## L12 Ni3Si
OFR2 results
V/N: 10.4 Å3/atom

## NaTlSe2S (space group Cm)
WC results
conduction-band effective mass: 0.23 m_e

## monoclinic Cd2Pb2BiAs3 (space group C2), lattice fixed to that of Cd2Sn2BiAs3
optB88-vdW results
near-Fermi-level density of states (DOS, window half-width ≈ 0.2 eV): 0.103 states/eV per atom

## Cu3Au-type Pd3Sn
PET-MAD-S 1.6 (machine-learned potential) results
lowest q = 0 optical phonon frequency ν_opt (minus sign if imaginary): 107.8 cm^-1

## Sr2CdO3 (space group Immm)
PBEsol results
bulk modulus: 104 GPa

## rock-salt AgCl
r2SCAN results
bulk modulus: 51 GPa
experiment: bulk modulus = 44.2 GPa (single crystal, 298 K, from single-crystal elastic constants)

## half-Heusler MgPtSb (space group F-43m)
LDA results
ΔEf: -0.63 eV per atom

## rhombohedral La2Ge2Se (space group R-3m)
HSE06 results
V/N: 25.8 Å3/atom